Computed values

[r2SCAN+rVV10] cubic YPd3 (110)/orthorhombic Ag2O3 (010) interface: shortest nearest-neighbor distance across the interface = 1.95 Å, interface dipole = -2.75 eV
[DFT (r2SCAN)] YPd3 on InGaP2(001): specific interfacial energy = -0.09 J/m²
[a dielectric-dependent hybrid + spin-orbit coupling] KNbO3/PbSnO3 on KTaO3(001) (remark: this method failed a lab check: barrier for electrons): conduction-band edge of the second layer above that of the first layer = 0.692 eV
[r2SCAN with HSE06 band edges] V2C on 3C-SiC(110) (remark: this method failed its lab check): electron barrier height = 0.50 eV, hole barrier height = 1.72 eV
[DFT (r2SCAN)] ZrCr2 on 4H-SiC(0001): specific interfacial energy = 0.24 J/m²
[r2SCAN with HSE06 band edges] AlBe on top of a-SiO2 (remark: a learned potential made the glass; doubtful): hole barrier height = 5.376 eV
[r2SCAN+rVV10 with HSE06 band edges] hexagonal K3As (10-11) with a tetragonal TiAlN2 (001) [rock salt (100)] overlayer (remark: this method failed a lab check: a barrier's change between two metals on one substrate): electron barrier height = -0.55 eV, hole barrier height = 1.28 eV
[r2SCAN+rVV10] monoclinic Ba2ZnO3 (001)/cubic GaAs (100) interface: work of interfacial separation = 1.12 J/m², shortest nearest-neighbor distance across the interface = 1.85 Å, interface dipole = -2.19 eV
[r2SCAN+rVV10] hexagonal Tc (10-11)/antiperovskite Sr3BiN (100) interface (remark: this method failed a lab check: work of separation): work of interfacial separation = 2.06 J/m²
[r2SCAN+rVV10] orthorhombic Cu3Sn (021)/antiperovskite Na3OCl (100) interface (remark: this method failed a lab check: work of separation): work of interfacial separation = 1.08 J/m²
[r2SCAN+rVV10 with HSE06 band edges] orthorhombic InS (010) with a C15 LuIr2 (111) overlayer (remark: this method failed a lab check: a barrier's change between two metals on one substrate): electron barrier height = 0.81 eV, hole barrier height = 1.07 eV
[DFT (r2SCAN)] Sc substituting for Al, Ga or In at the In0.5Al0.5P/In0.5Ga0.5P(001) interface, at a coverage of 1.55 × 10¹⁴ atoms cm⁻²: relative energy (In site in bulk-like In0.5Al0.5P vs. main interface site) = 0.13 eV, relative energy (Al site in bulk-like In0.5Al0.5P vs. main interface site) = 0.03 eV